DFT results

formula & symmetry & measured & method & result \\
\hline
rubidium germanium chloride (RbGeCl₃) & R3m, no. 160 & - & G₀W₀@r2SCAN (with r2SCAN's spin-orbit coupling added) & theoretical min. direct gap (G0W0, incl. SOC) 3.73 eV; theoretical ΔEg (direct minus fundamental, SOC-corrected G0W0) 0.00 eV \\
AlSi₃C₃N & C222₁, no. 20 & - & r2SCAN+D4 & electron effective mass m* 0.32 m_e \\
SnKS & P3̄m1, no. 164 & - & r2SCAN+rVV10 & total magnetic moment per atom 0.0 μ_B/atom \\
ScTiBe2Ge2 & P63/mmc & - & PBEsol & ωln 25.5 meV; λep⟨(ħω)²⟩ 324 meV² \\
Pb₂Ni₃S₂ & R3̄m, no. 166 & - & PBEsol, quasi-harmonic to first order & average linear thermal expansion coefficient at 300 K (PBEsol) 17.9 ppm/°C; linear thermal expansivity α averaged from 300 K to 1000 K using the PBEsol functional 18.2 ppm/°C; Grüneisen γ (PBEsol, 300 K) 1.72; thermal pressure coefficient αK_T at 300 K (PBEsol) 3.88 MPa/K \\
InLi₄NaO₄ & P2/m, no. 10 & - & r2SCAN+rVV10 & mean atomic volume 10 Å^3/atom \\
BeSbBr₄ & P4̄2c, no. 112 & - & r2SCAN+rVV10 & minimum plasma frequency over polarization directions 0.22 eV; solar absorptivity of a planar surface 66 %; LSPR quality factor −ε′/ε″ (λ = 633 nm) 0.00; 633 nm reflectivity 38 % \\
demicheleite-(Cl) (bismuth sulfochloride) & - & band gap = 1.89 eV (SbSI type) & HSE06 & theoretical direct band gap 2.60 eV \\